Computed values

DFT-HSE06 run on chalcopyrite CuBSe2 (I-42d), (110) surface, 7.4 Å film finished: ionization energy = 5.80 eV
HSE06+D3(BJ) run on Ga6Te2Se3S (Cm), nanosheet, 2 ML (remark: doubtful) finished: ionization energy = 5.95 eV
HISS+SOC run on Y4Ga2O (I4/mmm), (100) surface, 4.5 Å film (remark: doubtful: this k-mesh is coarse for a metal) finished: ionization energy = 2.61 eV
WC run on Li9BiSb2 (Immm), (001) surface, t_film = 20.8 Å finished: ionization energy = 3.68 eV